According to HSE06, iridium at the ruthenium position in Ba₂LaRuO₆ in #2 (substitution level 1/4) (remark: not the ground state; doubtful: it includes the strain energy of another functional's geometry) has a ΔE_sub of 1.24 eV.
At the r²SCAN level, indium at the gallium position (site 2 of 6) in Ga₃P₂As in #156 (substitution level 1/24) shows a ΔE_sub of 0.40 eV.
According to PET-OMat-S (machine-learned potential), silver at the palladium position in V₆PdSb in #200 (substitution level 1/4) has a ΔE_sub of 1.52 eV.
According to PET-MAD-S 1.6 (machine-learned potential), Ga substituting for Ge (site 6 of 7) in Ge7S2Se2Te3 in Cm (1 in 28) has a ΔE_sub of -0.31 eV.